Simulation summary

adsorbed Ru(CH3C(O)CHC(CH2)O) on Ru(10-11)
functional: optB88-vdW//rev-vdW-DF2
remark: the same calculation in rev-vdW-DF2 missed its lab check
E_f (vs. Ru(s), CH4(g), H2O(g), H2(g)): 4.10 eV

interstitial O2 molecule in a-InZnO with In:Zn = 2:1, at a site beside a void where it rests at charge 0 as a triplet O2 molecule, with O bonded to Zn at 2.20 Å, and O bonded to Zn at 2.22 Å, Fermi level at the conduction band minimum, against O2 gas
functional: hybrid DFT (HSE06)
remark: a learned potential made the glass; not checked against measurements, and a related check on crystals missed; without dispersion; one site in one model
ΔEf (charge 0): 1.47 eV
ΔEf (charge -2): -0.06 eV

SiCl3 on the Co/Si-terminated (110) surface of CoSi2
functional: r²SCAN+rVV10//rev-vdW-DF2
remark: the same calculation in rev-vdW-DF2 missed its lab check
formation energy E_f with respect to gaseous HCl, SiH4 and H2: -3.67 eV

interstitial F in amorphous In-Ga-Zn oxide (In:Ga:Zn = 10:1:1), at a site where it rests at charge -1 as a fluoride ion, with F bonded to In at 2.16 Å, In at 2.33 Å, In at 2.52 Å, Fermi level at the conduction band minimum, against ½F2
functional: HISS
remark: a learned potential made the glass; not checked against measurements; one site in one model
ΔEf (charge -1): -3.48 eV

NH2 adsorbed on Si-terminated ZrSi2(021) (axes c < a < b)
functional: rev-vdW-DF2
remark: this method missed its lab check
E_form using NH3 gas and H2 gas as references: -1.48 eV

surface-bound SiI2N(CH3)2 on silicon-terminated Mo3Si(110)
functional: optB88-vdW//rev-vdW-DF2
remark: the same calculation in rev-vdW-DF2 missed its lab check; some starts fell apart, so it may be short-lived
E_f vs. CH4(g), NH3(g), SiH4(g), HI(g) and H2(g): -2.33 eV

H interstitial near the amorphous HfO2/amorphous In2O3 interface, within amorphous In2O3, 2.1 Å off interface 2, attached to 1 O in charge state q = +1, to 1 In in charge state q = -1, electron chemical potential at the VBM of a-In2O3, H2 molecules as reference
functional: hybrid DFT (HSE06)
remark: one site in one model; not checked against measurements
ΔEf, charge state +1: -3.36 eV

RhCp(CO) adsorbed on Rh(111)
functional: RPBE//rev-vdW-DF2
remark: the same calculation in rev-vdW-DF2 missed its lab check
E_f (vs. Rh(s), CH4(g), H2O(g), H2(g)): 8.01 eV

oxygen interstitial defect in a-In-Ga-O, In/Ga = 1/1, site hosting a peroxo group at defect charge 0, one O neighboring Ga at 1.90 Å and In at 2.18 and 2.53 Å, its partner In at 2.13 and 2.43 Å, Fermi level at the bottom of the conduction band, with respect to 1/2 O2
functional: DD-PBE0
remark: a learned potential made the glass; not checked against measurements, and a related check on crystals missed; one site in one model
ΔEf (charge 0): 1.11 eV
ΔEf (charge -2): -1.56 eV

Mo(CH3)Br3 adsorbed on the Mo(110) surface
functional: rev-vdW-DF2
remark: this method missed its lab check; some starts fell apart, so it may be short-lived
E_f (vs. Mo(s), HBr(g), CH4(g), H2(g)): -5.02 eV

Al(N(CH3)2) adsorbed on Al/Sc-terminated Al3Sc(111)
functional: RPBE//rev-vdW-DF2
remark: the same calculation in rev-vdW-DF2 missed its lab check
E_f (vs. Al(s), CH4(g), NH3(g), H2(g)): 1.80 eV

H interstitial near the interface of SiO2 and Si0.5Ge0.5(001) strained to Si, 5.6 Å into the amorphous SiO2 from interface 1, bonded to 1 O at charge +1, bonded to 1 Si at charge -1, Fermi level at the VBM of Si0.5Ge0.5, against H2 molecules
functional: DFT (r2SCAN)
remark: one site in one model; its depth differs with its charge; not checked against measurements
ΔEf, charge state -1: 1.93 eV

surface-bound Ti(C2H4)I3 on aluminum-terminated Al3Ti(110)
functional: RPBE//rev-vdW-DF2
remark: the same calculation in rev-vdW-DF2 missed its lab check; some starts fell apart, so it may be short-lived
E_f (vs. Ti(s), CH4(g), HI(g), H2(g)): -1.95 eV

a-Al2O3/a-InGaZnO4 interface with a nearby oxygen vacancy, 3.9 Å from interface 2 in a-InGaZnO4, coordinated by 3 Ga and 1 Zn, EF at the a-InGaZnO4 VBM, chemical potential referenced to O2 molecules
functional: DFT (r2SCAN)
remark: one site in one model; not converged with the cell's size; an unsure charge correction; a lower structure may be missing; not checked against measurements
ΔEf, charge state +2: -0.47 eV

F on O's site in amorphous In-Ga-Zn oxide (In:Ga:Zn = 1:1:2), at an O site originally bonded to Ga at 1.86 Å, Ga at 1.88 Å, Zn at 1.99 Å, Fermi level at the conduction band minimum, against ½F2 and ½O2
functional: DD-PBE0
remark: a learned potential made the glass; not checked against measurements; one site in one model
ΔEf (charge +1): -0.34 eV

a-HfO2/a-In3GaZn2O8 interface with a nearby oxygen vacancy, interface 2, depth 0.1 Å into a-HfO2, CN(Hf) = 2, CN(Zn) = 1, Fermi energy at the a-In3GaZn2O8 VBM, molecular O2 as reference
functional: hybrid DFT (HSE06)
remark: one site in one model; not checked against measurements
ΔEf, charge state 0: 5.32 eV

CH2C(CH2)N on Ni/Si-terminated NiSi(111) with 13.0 preadsorbed Si atoms per nm², supercell area of 1.16 nm²
functional: RPBE//rev-vdW-DF2
remark: the same calculation in rev-vdW-DF2 missed its lab check on clean surfaces
formation energy E_f with respect to gaseous CH4, NH3 and H2: 3.71 eV

Ta((CH3)3CN)N adsorbed on N-terminated ε-TaN(10-11)
functional: RPBE//rev-vdW-DF2
remark: the same calculation in rev-vdW-DF2 missed its lab check
E_f (vs. Ta(s), CH4(g), NH3(g), H2(g)): 2.45 eV

interstitial N2 molecule in a-InZnO with In:Zn = 1:3, relative to N2 in the gas phase, Fermi level at the CBM, averaged over positions next to voids
functional: DD-PBE0
remark: a learned potential made the glass; not checked against measurements; without dispersion
ΔEf (charge 0): 1.95 eV

CN adsorbed on Al/Ni-terminated NiAl(110)
functional: r²SCAN+rVV10//rev-vdW-DF2
remark: the same calculation in rev-vdW-DF2 missed its lab check
formation energy E_f with respect to gaseous CH4, NH3 and H2: 2.38 eV

CHCCO adsorbed on the Cu(111) surface
functional: rev-vdW-DF2
remark: this method missed its lab check
formation energy E_f with respect to gaseous CH4, H2O and H2: 5.72 eV

SiHN(CH3)2/C49-TiSi2(021) (Si-terminated, a < c < b)
functional: rev-vdW-DF2
remark: this method missed its lab check
formation energy relative to CH4(g), NH3(g), SiH4(g) and H2(g): 0.44 eV

BN adspecies on the Si-terminated (011) surface of PtSi (cell axes b < a < c)
functional: r²SCAN+rVV10//rev-vdW-DF2
remark: the same calculation in rev-vdW-DF2 missed its lab check
formation energy E_f with respect to gaseous BH3, NH3 and H2: -0.33 eV

CCH2CH2CCCHCHC adsorbed on Ir(111) precovered with 5.8 O per nm², 1.03 nm² cell
functional: rev-vdW-DF2
remark: this method missed its lab check on clean surfaces; the layer rearranges into a higher form than its reference, and a lower one may exist
E_form using CH4 gas and H2 gas as references: 8.35 eV
adsorption energy penalty vs. the clean surface (positive = weaker binding): 1.62 eV

Al(CH3CH(CH2)CH3)(Me-amd) adsorbed on Al/Co-terminated CoAl(110), Me-amd: N,N'-dimethylacetamidinate
functional: optB88-vdW//rev-vdW-DF2
remark: the same calculation in rev-vdW-DF2 missed its lab check
E_f (vs. Al(s), CH4(g), NH3(g), H2(g)): 3.51 eV

H interstitial at the interface of coherently strained Si0.75Ge0.25 on Si(001), 4.1 Å into the Si0.75Ge0.25 from interface 1, bonded to 1 Ge + 1 Si at charge +1, bonded to 1 Si at charge -1, Fermi level at the VBM of Si0.75Ge0.25, against H2 molecules
functional: hybrid DFT (HSE06)
remark: one site in one model; not checked against measurements
ΔEf, charge state +1: 1.10 eV
ΔEf, charge state 0: 1.77 eV
ΔEf, charge state -1: 2.03 eV

low-density a-InGaZnO4 (5.24 g/cm³) with interstitial O, at a site where it rests at charge 0 as a peroxide ion, with O bonded to Ga at 1.94 Å, Ga at 1.97 Å, and O bonded to Zn at 1.97 Å, In at 2.34 Å, Fermi level at the conduction band minimum, against ½O2
functional: DFT (r2SCAN)
remark: a learned potential made the glass; not checked against measurements, and a related check on crystals missed; a single hole may be bound too weakly; one site in one model; includes a lasting rearrangement of the glass
ΔEf (charge -1): -0.09 eV

CH2C adsorbed on Al/Rh-terminated RhAl(110)
functional: optB88-vdW//rev-vdW-DF2
remark: the same calculation in rev-vdW-DF2 missed its lab check
E_form using CH4 gas and H2 gas as references: 2.64 eV

atomic H adsorbed on Al-terminated RuAl(100)
functional: optB88-vdW//rev-vdW-DF2
remark: the same calculation in rev-vdW-DF2 missed its lab check
H2(g)-referenced formation energy: -0.25 eV

F on O's site in amorphous In-Zn oxide (In:Zn = 1:5), at an O site originally bonded to Zn at 1.90 Å, Zn at 1.91 Å, Zn at 1.92 Å, In at 2.30 Å, Fermi level at the conduction band minimum, against ½F2 and ½O2
functional: DFT (r2SCAN)
remark: a learned potential made the glass; not checked against measurements; one site in one model; may include the glass's own relaxation; the ion has left its site, so it's more like an interstitial near a neutral vacancy; in a larger cell the conduction band may take its electrons
ΔEf (charge -1): 0.47 eV

SiClOH adsorbed on Si-terminated Mo5Si3(110)
functional: r²SCAN+rVV10//rev-vdW-DF2
remark: the same calculation in rev-vdW-DF2 missed its lab check
formation energy relative to H2O(g), SiH4(g), HCl(g) and H2(g): -2.74 eV

HCOO adsorbed on the Ni(111) surface
functional: optB88-vdW//rev-vdW-DF2
remark: the same calculation in rev-vdW-DF2 missed its lab check
formation energy E_f with respect to gaseous H2O, CH4 and H2: 0.95 eV